Calculated properties

vdW-DF3-opt2 predicts that Cu2Nb(100) (I4/mmm) (film thickness 5.4 Å) has a vacuum work function of 4.58 eV.
r2SCAN+rVV10 gives CoRh5(10-10) (P-3m1) (film thickness 4.6 Å) a vacuum work function of 4.88 eV.
DFT (r2SCAN) predicts that GeTaV(010) (Pnma) (film thickness 3.4 Å) has a vacuum work function of 4.07 eV.
DFT-PBEsol gives the (100) surface of Mg3Zn2 (Immm) (6.6 Å film) a vacuum work function of 3.94 eV.
HSE12s predicts that Ca3GeIn3Pd2(10-10) (P-62m) (film thickness 13.1 Å) has a vacuum work function of 3.08 eV.
N12 predicts that the (010) surface of In2Al (Fddd) (9.7 Å film) has a vacuum work function of 3.74 eV.
DFT-PBEsol gives the (10-10) surface of kotulskite (palladium monotelluride) (P63/mmc) (film thickness 14.4 Å) a vacuum work function of 4.83 eV.
r2SCAN+SOC gives LuRhSn(10-10) (P-62m) (film thickness 13.0 Å) a vacuum work function of 3.88 eV.
DFT (r2SCAN) gives BaCaSr4(110) (P4/mmm) (film thickness 6.7 Å) (remark: doubtful: the cells may differ in a second way, such as a distortion that only some of them made, so their differences needn't come from the stated change) a vacuum work function of 2.51 eV.
HSE06+D3(BJ) gives a two-dimensional (2D) nanosheet of Nb2S8SnTi (C2) (1 layer thick) a vacuum work function of 5.51 eV.
hybrid DFT (HSE06) predicts that Ga_Te in a sheet of Se2Te (1/16 substitution) has a vacuum work function of 6.02 eV.
DFT (r2SCAN) gives the (10-10) surface of Y3PtIn3Sn2 (P-62m) (6.5 Å film) (remark: doubtful) a vacuum work function of 3.65 eV.
DFT-PBEsol gives a thin (010)-oriented layer of Co2Hf2Zn (approximately 10 Å thick, indexed in the unit cell of the ordered structure) a vacuum work function of 4.25 eV.
hybrid DFT (HSE06) predicts that Ag4AuBa5(110) (P4/mmm) (film thickness 5.6 Å) has a vacuum work function of 2.14 eV.
DFT-PBEsol predicts that GeTiV(001) (Pnma) (film thickness 12.0 Å) has a vacuum work function of 4.33 eV.
DFT-PBEsol predicts that C2Hf4N3Ti(001) (Immm) (film thickness 7.9 Å) has a vacuum work function of 3.67 eV.
DFT (r2SCAN) predicts that PdV(110) (Pnma) (film thickness 3.9 Å) (remark: doubtful: the cells may be in different spin or electronic states, so their differences needn't come from the stated change) has a vacuum work function of 4.34 eV.
hybrid DFT (HSE06) predicts that AlGa8Pd6(10-11) (R-3) (film thickness 11.7 Å) has a vacuum work function of 4.33 eV.
HISS+SOC predicts that a thin (100)-oriented layer of Ag3AuBa3 (thickness: approx. 11 Å, indexing: ordered cell, substitution: Zn for outermost Ag) (remark: doubtful: this k-mesh is coarse for a metal) has a vacuum work function of 2.46 eV.
DFT-PBEsol gives a two-dimensional (2D) nanosheet of NbS2Te2W a vacuum work function of 4.93 eV.
DFT (r2SCAN) predicts that the (10-11) surface of Ni6ZnGa8 (R-3) (11.1 Å film) has a vacuum work function of 4.61 eV.
HLE17 predicts that the (10-10) surface of SrMgAl4 (P6/mmm) (4.0 Å film) has a vacuum work function of 4.95 eV.
rMS-RPBEl predicts that GaYZr2(110) (Cmcm) (film thickness 8.3 Å) has a vacuum work function of 2.97 eV.
r2SCAN+SOC predicts that CaIr2Zr(110) (P4/mmm) (film thickness 11.4 Å) has a vacuum work function of 3.69 eV.